DFT results

β-silicon nitride, B–H defect pair (B_Si–Hᵢ), total magnetization (μB): 1 for q = -1, 0 for q = -2, metastable minimum for q = -2 by HISS + one-dimensional multiphonon theory with HSE06 coupling (remark: one charge is never the lowest (negative U); it has rearranged away from the named sites; the pair isn't bound at some charges; one vibration describes it poorly; depends on where the coupling is taken; such values missed their lab check badly, and real capture can be far faster) => electron trapping cross-section at 300 K, direct multiphonon mechanism, trap charge -1 before capture 3.4e-21 cm²
amorphous oxide with a metal composition of In:Ga:Zn = 5:1:3, O atom (neighbours In at 2.10 Å (which has 6 O), In at 2.11 Å (6 O), Zn at 2.20 Å (4 O), Zn at 2.22 Å (4 O); 2.58 Å from the defect) at interstitial H (charge -1; as H on metal; nearest metals Zn at 1.7 Å, Zn at 1.8 Å, Zn at 1.9 Å, In at 3.3 Å and In at 3.3 Å) by LAK ΔSCF on r²SCAN geometries (remark: not checked against measurements; a learned potential made the glass; usually not the lowest form at this charge; without the cell's charged background, about 0.2 eV higher per unit of positive charge) => O 1s chemical shift in binding energy, referenced to the average of all O sites in the defect-free film -0.77 eV
gas-phase reaction Hacac → CH3C(O)CHCCH2 + H2O, Hacac: acetylacetone (enol) by transition-state theory on CCSD(T)//PBE0-D3(BJ) with Lindemann falloff (remark: the same calculation in ωB97M-V missed its lab check on main-group rates) => lg(k/s⁻¹) at 300 °C in 100 Pa of N₂ -21.3
lone gold (Au) atom on free-standing pristine monolayer 1H-WSe₂, lattice stretched 2% in both in-plane directions by r²SCAN+rVV10 (remark: this method missed its lab check) => binding strength at the deepest site, measured from the isolated atom (positive if bound) 0.96 eV, ETS − E_free atom for penetration through the sheet 1.95 eV, energy relative to bulk Au at its deepest site 2.86 eV, energy of the penetration transition state referenced to bulk Au 5.76 eV
reaction RuCp2* + H* → Ru(Cp)* + CpH* on Ru/Si-terminated CsCl-type RuSi(110) by harmonic transition-state theory on optB88-vdW//rev-vdW-DF2 (remark: the same calculation in rev-vdW-DF2 missed its lab check on barriers; the path may rise further; only an estimate, as no saddle converged) => log10 of the forward reaction rate per site in s⁻¹ at unit coverages and 200 °C 11.4, log10 of the forward reaction rate per site in s⁻¹ at unit coverages and 300 °C 11.5, log10 of the forward reaction rate per site in s⁻¹ at unit coverages and 400 °C 11.6, log10 of the reverse rate constant in s⁻¹ at 300 °C, per site at unit coverages 3.8
gas-phase dissociative ionization e⁻ + Mg(NMe2)(OH) → Mg(NMe2) + OH⁺ + 2 e⁻ by r²SCAN-D4//ωB97X-D3(BJ) (remark: not checked against measurements) => Eth (thermochemical, 0 K) 17.44 eV
OH-terminated amorphous HfO₂ (6.7 OH nm⁻²), reaction C3H7Cl2OSi* + H* → C3H8Cl2OSi at a full inhibitor layer of trichloro(propyl)silane (bound by Si(nPr)Cl3 + H* → SiC3H7Cl2* + HCl; 2.5 per nm²), 1.19 nm² periodic slab model by transition-state theory on r²SCAN+rVV10 (remark: this method missed its lab check on layers' densities and losses; one patch of a glass that a learned potential made) => Arrhenius activation energy for the forward reaction (250 °C) 1.05 eV, common logarithm of the preexponential factor (in s⁻¹) of the forward rate constant at 250 °C 12.6, decadic logarithm of the rate constant for the forward step in s⁻¹ at 250 °C 2.5, log10 of the rate constant of the reverse reaction in s⁻¹ at 250 °C 12.9, Arrhenius activation energy for desorption of the gaseous product at 250 °C 1.44 eV, log10(ν_des / s⁻¹) of the gaseous product at 250 °C 18.9
an isolated pair of neutral As and Au atoms, lowest electronic state found, head-on collision, by centre-of-mass energy by scalar-relativistic LDA (remark: not checked against measurements) => turning-point distance for a collision energy of 1000 eV 0.683 Å, turning-point distance for a collision energy of 3000 eV 0.505 Å